DFT results

When a Ga atom (bonded to 5 O; 2.58 Å from the defect) at interstitial H (charge +1; as a hydroxyl; nearest metals Ga at 2.6 Å, Ga at 2.6 Å, In at 2.7 Å, Zn at 2.8 Å and Ga at 2.8 Å) in amorphous In-Ga-Zn oxide (In:Ga:Zn = 2:3:1) is calculated with r2SCAN (remark: not checked against measurements; a learned potential made the glass; includes a lasting rearrangement of the glass; without the cell's charged background, about 0.2 eV higher per unit of positive charge; with the core hole its sign may differ), the initial-state Ga 1s core-level binding energy shift relative to the Ga average in the defect-free film is -0.15 eV and the initial-state Ga 1s core-level binding energy shift relative to the same atom in the defect-free structure is 0.25 eV. We ran r2SCAN on a Ga atom (bonded to 4 O; 3.01 Å from the defect) at an O vacancy holding two H (charge +2; as one H on metal and a hydroxyl; the missing O was bonded to 3 Ga; nearest metals Ga at 1.8 Å, Ga at 1.9 Å, Ga at 2.3 Å, Ga at 3.0 Å and Ga at 3.7 Å) in Ga2O3 with an amorphous structure (remark: not checked against measurements; a learned potential made the glass; without the cell's charged background, about 0.2 eV higher per unit of positive charge; with the core hole its sign may differ) and found that its initial-state Ga 1s core-level binding energy shift relative to the Ga average in the defect-free film is 0.41 eV and its initial-state Ga 1s core-level binding energy shift relative to the same atom in the defect-free structure is 0.16 eV. We ran r2SCAN on a Ga atom (bonded to 4 O; 3.21 Å from the defect) at interstitial H (charge -1; as H on metal; nearest metals In at 1.8 Å, In at 3.0 Å, Ga at 3.1 Å, Ga at 3.2 Å and Ga at 3.2 Å) in a-InGaZnO (In:Ga:Zn = 1:4:1) (remark: not checked against measurements; a learned potential made the glass; usually not the lowest form at this charge; includes a lasting rearrangement of the glass; without the cell's charged background, about 0.2 eV higher per unit of positive charge; with the core hole its sign may differ) and found that its initial-state Ga 1s core-level binding energy shift relative to the Ga average in the defect-free film is 0.25 eV and its initial-state Ga 1s core-level binding energy shift relative to the same atom in the defect-free structure is 0.24 eV. We ran r2SCAN on a Ga atom (bonded to 4 O; 3.36 Å from the defect) at an O vacancy holding two H (charge +2; as one H on metal and a hydroxyl; the missing O was bonded to 2 Ga and 1 Zn; nearest metals Ga at 1.7 Å, Ga at 1.9 Å, Zn at 2.3 Å, Zn at 2.7 Å and Ga at 3.4 Å) in gallium zinc oxide (amorphous, 1 Ga per 1 Zn) (remark: not checked against measurements; a learned potential made the glass; without the cell's charged background, about 0.2 eV higher per unit of positive charge; with the core hole its sign may differ) and found that its initial-state Ga 1s core-level binding energy shift relative to the Ga average in the defect-free film is 0.74 eV and its initial-state Ga 1s core-level binding energy shift relative to the same atom in the defect-free structure is 0.33 eV. When a Ga atom (with a share of the trapped electrons; neighbours O at 1.86, 1.90 and 1.96 Å; nearest metal Ga at 2.62 Å; 1.41 Å from the defect) at an O vacancy (charge 0; the missing O was bonded to 1 In and 2 Ga; nearest metals Ga at 1.3 Å, Ga at 1.4 Å, In at 2.6 Å, Ga at 3.3 Å and In at 3.7 Å) in indium gallium oxide (amorphous, 1 In per 5 Ga) is calculated with r2SCAN (remark: not checked against measurements; a learned potential made the glass; with the core hole its sign may differ), the initial-state Ga 1s core-level binding energy shift relative to the Ga average in the defect-free film is -0.15 eV and the initial-state Ga 1s core-level binding energy shift relative to the same atom in the defect-free structure is 0.07 eV.